Calculations on the surface step MoCl5* + B* → MoCl4* + BCl* on an Mo(110) slab carrying 23.2 preadsorbed B atoms per nm² (1.12 nm² cell) with harmonic transition-state theory on RPBE//rev-vdW-DF2 (remark: an adsorbed state may be short-lived; the barrier may be too low, as DFT didn't follow the whole path; DFT didn't follow the whole path) yield a log10 kb (s⁻¹ per site, unit coverages) at 300 °C of -11.9.
Calculations on the reaction P2* → 2 P* on Ni-terminated δ-Ni2Si(100) (axes b < a < c) with harmonic transition-state theory on optB88-vdW//rev-vdW-DF2 (remark: the same calculation in rev-vdW-DF2 missed its lab check on barriers; the surface itself rearranges; the saddle has no imaginary mode on a rigid slab; the barrier may be too low, as DFT didn't follow the whole path) yield a log10 kb (s⁻¹ per site, unit coverages) at 300 °C of 5.5.
With harmonic transition-state theory on RPBE//rev-vdW-DF2, we obtain for the reaction Ti(N(CH3)2)Cl2* → Ti(N(CH3)2)Cl* + Cl* on Al-terminated Al3Ti(110) (remark: the program warned about an electronic state) a log10 kb (s⁻¹ per site, unit coverages) at 300 °C of 10.2.
Calculations on the dissociation of adsorbed CCHCHCHC into adsorbed CHCHCHC and C on Si/Ti-terminated C54 TiSi2(131) (a < b < c setting) with harmonic transition-state theory on RPBE//rev-vdW-DF2 (remark: the surface itself rearranges) yield a log10 kb (s⁻¹ per site, unit coverages) at 300 °C of 0.0.
With harmonic transition-state theory on optB88-vdW//rev-vdW-DF2, we obtain for the reaction Al(Me-amd)I2* → AlI2* + Me-amd* on Al/Sc-terminated Al3Sc(111) (Me-amd: N,N'-dimethylacetamidinate) (remark: the same calculation in rev-vdW-DF2 missed its lab check on barriers; DFT didn't follow the whole path) a log10 kb (s⁻¹ per site, unit coverages) at 300 °C of 6.0 and a log10 of the fraction of gas-phase collisions with the surface that lead to reaction at 300 °C of 0.0.
With harmonic transition-state theory on RPBE//rev-vdW-DF2, we obtain for splitting of surface-bound SiCl2OC(CH3)(CHC(CH3)(O)) into acac* and SiCl2* on the Ni/Si-terminated (111) facet of NiSi (acac: acetylacetonate) a log10 kb (s⁻¹ per site, unit coverages) at 300 °C of 3.2.
Calculations on the reaction Al(hfac)(CH3)* → Al(CH3)* + hfac* on Al-terminated θ-CuAl2(001) (hfac: hexafluoroacetylacetonate) with harmonic transition-state theory on RPBE//rev-vdW-DF2 (remark: the surface itself rearranges; the saddle has no imaginary mode on a rigid slab; the barrier may be too low, as DFT didn't follow the whole path) yield a log10 kb (s⁻¹ per site, unit coverages) at 300 °C of 3.6.
With harmonic transition-state theory on optB88-vdW//rev-vdW-DF2, we obtain for the surface reaction SiH3SiH2SiH2* → SiH3SiH2* + SiH2* on the Si termination of TiSi(210) indexed with b < c < a (remark: the same calculation in rev-vdW-DF2 missed its lab check on barriers) a log10 kb (s⁻¹ per site, unit coverages) at 300 °C of 5.7.
Calculations on CH3CH2C* → CH3CHC* + H* on the Si-terminated tetragonal MoSi2(112) surface with harmonic transition-state theory on rev-vdW-DF2 (remark: this method missed its lab check on barriers; the surface itself rearranges) yield a log10 kb (s⁻¹ per site, unit coverages) at 300 °C of 4.7.
With harmonic transition-state theory on optB88-vdW//rev-vdW-DF2, we obtain for the conversion of H2O* + O* into 2 OH* on the W(110) slab (remark: the same calculation in rev-vdW-DF2 missed its lab check on barriers) a log10 kb (s⁻¹ per site, unit coverages) at 300 °C of 10.0.
With harmonic transition-state theory on optB88-vdW//rev-vdW-DF2, we obtain for the reaction CCC* → C2* + C* on Si-terminated NbSi2(10-12) (remark: the same calculation in rev-vdW-DF2 missed its lab check on barriers; the saddle has no imaginary mode on a rigid slab; the barrier may be too low, as DFT didn't follow the whole path) a log10 kb (s⁻¹ per site, unit coverages) at 300 °C of 2.0.
With harmonic transition-state theory on optB88-vdW//rev-vdW-DF2, we obtain for the decomposition of adsorbed Ir(cyclo[C(CH2)CHCHCHCH])(1,3-cyclohexadiene) to adsorbed Ir(1,3-cyclohexadiene) and adsorbed cyclo[C(CH2)CHCHCHCH] on the (211) surface of iridium (chd: 1,3-cyclohexadiene) (remark: the same calculation in rev-vdW-DF2 missed its lab check on barriers; an earlier saddle may be higher) a log10 kb (s⁻¹ per site, unit coverages) at 300 °C of 4.8.
Calculations on AlF* + H* → HF* + Al* on RuAl(100) (Al termination) with harmonic transition-state theory on rev-vdW-DF2 (remark: this method missed its lab check on barriers; a lower path, on which other bonds change too, may exist) yield a log10 kb (s⁻¹ per site, unit coverages) at 300 °C of 9.1.
With harmonic transition-state theory on rev-vdW-DF2, we obtain for the dissociation step Mo(HF)NF3(ad) → MoNF3(ad) + HF(ad) on β-Mo2N(001) with mixed Mo/N termination (remark: this method missed its lab check on barriers; a lower minimum than the products' lies just after the saddle) a log10 kb (s⁻¹ per site, unit coverages) at 300 °C of 9.8.
Calculations on the reaction Co(CH3C(CH2)CH3)(tmeda)Cl* → Co(tmeda)Cl* + CH3C(CH2)CH3* on Al/Co-terminated CoAl(110) (tmeda: tetramethylethylenediamine) with harmonic transition-state theory on optB88-vdW//rev-vdW-DF2 (remark: the same calculation in rev-vdW-DF2 missed its lab check on barriers; the barrier may be far too high, as the path may not begin at the reactant's lowest pose; no saddle, as the path falls straight to the products; further bonds break past the saddle) yield a log10 kb (s⁻¹ per site, unit coverages) at 300 °C of 0.7.
Calculations on the reaction Ni(iPr-dad)2* → Ni(CH3CH(CH3)NCHCNCH(CH3)CH3)(iPr-dad)* + H* on Si-terminated NiSi2(111) (iPr-dad: 1,4-diisopropyl-1,4-diazabutadiene) with harmonic transition-state theory on RPBE//rev-vdW-DF2 yield a log10 kb (s⁻¹ per site, unit coverages) at 300 °C of -5.5 and a log10 of the fraction of gas-phase collisions with the surface that lead to reaction at 300 °C of -20.1.